Simulation summary

compound	system	method	remark	log10 of the pre-exponential factor for the reaction from the adsorbed state in s⁻¹ at 250 °C	log10 of the first-order rate constant for reaction of the adsorbed species, in s⁻¹, at 250 °C
bare TiN(100)	reaction Ru(dmbd)(CO)3 → Ru(dmbd)(CO)2* + CO* (Ru(dmbd)(CO)3 = tricarbonyl(2,3-dimethylbutadiene)ruthenium) at a full inhibitor layer of butanethiol (bound by BuSH → C4H9S* + ½ H2; 5.6 per nm²), 1.78 nm² cell, gas at 10 Pa	transition-state theory on r²SCAN+rVV10	not checked against measurements; from a constrained structure, not a true saddle; its electronic state is in doubt; the inhibitors move aside, over an unknown barrier; the reference layer relaxed to a lower form; with estimated vibrations	11.8	-46.2
Cu2O(100) with 5.6 bridging OH per nm² (a model of copper's native oxide)	reaction BuSH → SBu* + H* (by S-H scission; BuSH = butanethiol), 1.43 nm² cell, gas at 10 Pa	transition-state theory on r²SCAN+rVV10	this method missed its lab check on sticking probabilities; with estimated vibrations	12.6	7.8
bare Cu(111) slab	reaction HfCp(NMe2)3 → Hf(C5H5)(NMe2)2* + NMe2* (HfCp(NMe2)3 = (cyclopentadienyl)tris(dimethylamido)hafnium) at a full inhibitor layer of ethanol (bound by EtOH → C2H5O* + ½ H2; 4.7 per nm²), less one molecule per cell,, surface cell area 1.48 nm², p = 10 Pa	transition-state theory on r²SCAN+rVV10	not checked against measurements; an unconfirmed saddle; includes a rearrangement of the surface; the inhibitors move aside, over an unknown barrier; with estimated vibrations	9.8	5.9
amorphous SiO2 film surface with an areal OH density of 4.1/nm²	reaction [C7H18NO2Si]* + Ru(tmm)(CO)3 → [C7H18NO2Si]Ru(tmm)(CO)2* + CO (Ru(tmm)(CO)3 = tricarbonyl(trimethylenemethane)ruthenium) at a full inhibitor layer of (3-aminopropyl)triethoxysilane (bound by APTES + H* → SiC7H18NO2* + C2H6O; 1.4 per nm²), less one molecule per cell,, surface cell area 1.45 nm², p = 10 Pa	transition-state theory on r²SCAN+rVV10	not checked against measurements; an unconfirmed saddle; one patch of a glass that a learned potential made; the slab has a lower form; with estimated vibrations	11.9	-10.0
β-Si3N4(0001) with 6.0 OH/nm² and 6.0 NH/nm²	reaction N-H* + butanal → N-(butanal·H)*, surface cell area 1.50 nm², p = 10 Pa	transition-state theory on r²SCAN+rVV10	this method missed its lab check on sticking probabilities; a lower path may exist; the slab has a lower form; with estimated vibrations	11.1	-11.8
bare Ru(0001) slab	reaction [S]* + Ru(tmm)(CO)3 → [S]Ru(tmm)(CO)2* + CO (Ru(tmm)(CO)3 = tricarbonyl(trimethylenemethane)ruthenium) at a full inhibitor layer of benzenethiol (bound by PhSH → C6H5* + S* + ½ H2; 1.9 per nm²), surface cell area 1.57 nm², p = 10 Pa	transition-state theory on r²SCAN+rVV10	not checked against measurements; an unconfirmed saddle; with estimated vibrations	12.5	-1.5
amorphous Al2O3 film surface with an areal OH density of 7.2/nm²	reaction EtSH → SEt* + H* (by S-H scission; EtSH = ethanethiol), surface cell area 1.11 nm², p = 10 Pa	transition-state theory on r²SCAN+rVV10	this method missed its lab check on sticking probabilities; one patch of a glass that a learned potential made; the slab has a lower form; with estimated vibrations	12.1	6.6
bare W(110)	reaction HfI4 → HfI4* (between the inhibitors) at a full inhibitor layer of bis(dimethylamino)dimethylsilane (bound by SiMe2(NMe2)2 → SiC4H12N* + C2H6N*; 1.3 per nm²), 1.48 nm² cell, gas at 10 Pa	transition-state theory on r²SCAN+rVV10	not checked against measurements; from a constrained structure, not a true saddle; the inhibitors move aside, over an unknown barrier; the top may be a constrained point on the way into the layer; with estimated vibrations	13.3	3.5
m-ZrO2(-111) hydroxylated with 4.5 bridging OH nm⁻²	reaction O-[C3H9Si]* + Zr(NMe2)4 → O-Zr(NMe2)3* + [C3H9Si]NMe2 (Zr(NMe2)4 = tetrakis(dimethylamido)zirconium) at a full inhibitor layer of (dimethylamino)trimethylsilane (bound by SiMe3(NMe2) + H* → SiC3H9* + C2H7N; 3.0 per nm²), surface cell area 1.33 nm², p = 10 Pa	transition-state theory on r²SCAN+rVV10	not checked against measurements; a higher saddle may lie on the way; from a constrained structure, not a true saddle; with estimated vibrations	6.8	-27.4
bare Co(0001) slab	reaction [C4H7O]* + Ru(EtCp)2 → EtCp* + [C4H7O]Ru(EtCp)* (Ru(EtCp)2 = bis(ethylcyclopentadienyl)ruthenium) at a full inhibitor layer of butanal (bound by butanal → C4H7O* + ½ H2; 6.1 per nm²), less one molecule per cell,, surface cell area 1.47 nm², p = 10 Pa	transition-state theory on r²SCAN+rVV10	not checked against measurements; a structure isn't fully relaxed; from a constrained structure, not a true saddle; the reference layer relaxed to a lower form; with estimated vibrations	13.1	-45.0
bare Mo(110) slab	reaction Mo(CO)6 → Mo(CO)5* + CO* at a full inhibitor layer of methanesulfonic acid (bound by MeSO3H → CH3SO3* + ½ H2; 5.9 per nm²), less one molecule per cell,, surface cell area 1.54 nm², p = 10 Pa	transition-state theory on r²SCAN+rVV10	not checked against measurements; an unconfirmed saddle; the reference layer relaxed to a lower form; with estimated vibrations	9.0	-0.3
wurtzite CoO(0001) with 5.7 bridging OH per nm² (a model of cobalt's native oxide)	reaction aniline → NHPh* + H* (by N-H scission), 1.40 nm² cell, gas at 10 Pa	transition-state theory on r²SCAN+rVV10	this method missed its lab check on sticking probabilities; a lower path may exist; includes a rearrangement of the surface; with estimated vibrations	12.7	4.0